Compound	System	Functional	Remark	Result
a free-standing (101) film of 3 cation layers cut from tetragonal (P42/nmc) Hf0.5Zr0.5O2	indexed on a 3.6 × 3.6 × 5.2 Å cell, Hf and Zr in alternate planes, bare	r2SCAN+rVV10	not checked against measurements; it may have no barrier to the lower form; only metastable	specific surface energy (mean of both faces) 1.49 J/m2; relative energy with the bulk monoclinic (P21/c) phase set to zero 795.5 meV per cation; excess energy over the most stable geometry identified for the same slab 10 meV per cation; magnitude of the vacuum-level step across the film 0.04 eV
free-standing (011) slab of monoclinic (P21/c) ZrO2 with 8 cation layers	at +3% biaxial strain, bare	r2SCAN+rVV10	not checked against measurements	specific surface energy (mean of both faces, relative to the equally strained crystal) 1.67 J/m2; energy above the unstrained bulk P21/c phase 579.4 meV per cation; E_bulk(parent crystal, same strain) − E_bulk(monoclinic P21/c, unstrained) 55.4 meV per cation; magnitude of the vacuum-level step across the film 0.00 eV
free-standing (001) slab of monoclinic (P21/c) HfO2 with 6 cation layers	with 2 HF taken up on each face per 26 Å² cell	LDA on r2SCAN+rVV10 geometries	not checked against measurements	specific surface energy (mean of both faces, relative to the crystal and free HF at 0 K) -0.91 J/m2; energy measured from the monoclinic (P21/c) bulk and a reservoir of free HF at 0 K -250.1 meV per cation; mean HF uptake energy per molecule, relative to the adsorbate-free film (negative if downhill) -2.386 eV